* Cd5Se2STe2 (space group Imm2): r2SCAN mean electron effective mass 0.09 m_e
* ordered In$_{0.25}$Al$_{0.75}$P$_{0.5}$Sb$_{0.5}$ (space group R3m, #160): HSE06 mean electron effective mass 0.15 m_e
* ordered Ga$_{0.5}$Al$_{0.25}$In$_{0.25}$Te$_{0.5}$S$_{0.5}$ (space group Cm, #8): r²SCAN+D3(BJ) mean electron effective mass 0.18 m_e
* Ba$_2$PbF$_6$ (space group Immm, #71): HISS mean electron effective mass 0.92 m_e